Calculated properties

BZBP (Ba3ZnB5O10(PO4)) (Pmn2_1, no. 31) was studied in r²SCAN, where its VB1–VB2 splitting equals 0.00 eV. NdPdBi (F-43m) was studied in r2SCAN+rVV10, where its VB1–VB2 splitting equals 0.00 eV. AgB3O5 (Pna21) was studied in r²SCAN, where its VB1–VB2 splitting equals 0.00 eV. Within r2SCAN+rVV10, BaLaCuTe2S (Cmcm, no. 63) is found to have a VB1–VB2 splitting of 0.00 eV. Within r²SCAN, Rb2Sn(IO3)6 (R-3, no. 148) is found to have a VB1–VB2 splitting of 0.00 eV. YGaCl4 (C2/c, no. 15) was studied in r2SCAN+rVV10, where its VB1–VB2 splitting equals 0.50 eV. lead perrhenate (PbRe2O8) (P31m, no. 157) was studied in r²SCAN, where its VB1–VB2 splitting equals 0.01 eV. AgCu2AsS4 (I-42m) was studied in r²SCAN, where its VB1–VB2 splitting equals 0.04 eV. Within r²SCAN, LuZn3N3 (P6_3/mmc, no. 194) is found to have a VB1–VB2 splitting of 0.00 eV. Within r2SCAN+rVV10, HgCdSeS (R3m) is found to have a VB1–VB2 splitting of 0.00 eV. Sc2AlF9 (P-3m1, no. 164) was studied in r²SCAN, where its VB1–VB2 splitting equals 0.00 eV. CsAlSbH (R3m, no. 160) was studied in r2SCAN+rVV10, where its VB1–VB2 splitting equals 0.00 eV. Within r²SCAN, NaCd2GaF8 (Cmmm, no. 65) is found to have a VB1–VB2 splitting of 0.09 eV. Within r²SCAN, α-quartz GeO2 (P3121) is found to have a VB1–VB2 splitting of 0.00 eV. Within r2SCAN+rVV10, Tl2RaO2 (R-3m, no. 166) is found to have a VB1–VB2 splitting of 0.78 eV. Within r2SCAN+rVV10, NaInAs (C2/m) is found to have a VB1–VB2 splitting of 0.54 eV. K3Sr(CO3)(PO4) (P2_1/m, no. 11) was studied in r²SCAN, where its VB1–VB2 splitting equals 0.00 eV. K3YSc2Se6 (C2/m) was studied in r2SCAN+rVV10, where its VB1–VB2 splitting equals 0.00 eV. Within r2SCAN+rVV10, BaAl2Se4 (P4/nbm) is found to have a VB1–VB2 splitting of 0.00 eV. Within r2SCAN+rVV10, C5H5NIBr (P-1, no. 2) is found to have a VB1–VB2 splitting of 0.00 eV. AgGeBO4 (I-4) was studied in r²SCAN, where its VB1–VB2 splitting equals 0.62 eV. Within r²SCAN, Na2Re3S6 (C2/c, no. 15) is found to have a VB1–VB2 splitting of 0.00 eV. Within r²SCAN, NaMgAlH6 (P4_2nm, no. 102) is found to have a VB1–VB2 splitting of 0.00 eV. Within r2SCAN+rVV10, Pr2(C2O4)3·6H2O (P2_1/c, no. 14) is found to have a VB1–VB2 splitting of 0.00 eV. Within r²SCAN, spinel zinc gallate (Fd-3m, no. 227) is found to have a VB1–VB2 splitting of 0.00 eV. Within r2SCAN+rVV10, potassium tetrabromoplatinate(II) (K2PtBr4) (P4/mmm, no. 123) is found to have a VB1–VB2 splitting of 0.00 eV. SrCaGa4O8 (Imm2, no. 44) was studied in r²SCAN, where its VB1–VB2 splitting equals 0.06 eV. wadeite-type Rb2ZrSi3O9 was studied in r²SCAN, where its VB1–VB2 splitting equals 0.00 eV. Within r2SCAN+rVV10, RbKSiTe2S (C2/m, no. 12) is found to have a VB1–VB2 splitting of 0.09 eV. Rb2MgZnF6 (P4/mmm, no. 123) was studied in r²SCAN, where its VB1–VB2 splitting equals 0.52 eV. cesium lithium tungstate (CsLiWO4) (Cc, no. 9) was studied in r²SCAN, where its VB1–VB2 splitting equals 0.00 eV. Within r²SCAN, LaAgZnAs2 (P3m1, no. 156) is found to have a VB1–VB2 splitting of 0.00 eV.